Calculations on vacancy-compensated Ca-doped Pca2₁ HfO2, Ca on 6.25% of cation sites and vacancies on 3.12% of O sites ((111)-oriented film at 0% epitaxial strain, biaxial, one Hf30Ca2O62 special quasirandom structure, uniform switching through the Pbcm phase, oxygen ions passing through the cation planes) with r2SCAN meta-GGA (remark: the same calculation in r2SCAN+rVV10 missed its lab check; real films switch at far lower fields) yield an intrinsic coercive field from the path's steepest slope (forward) of 20.6 MV/cm and an intrinsic coercive field from the path's steepest slope (backward) of 19.8 MV/cm.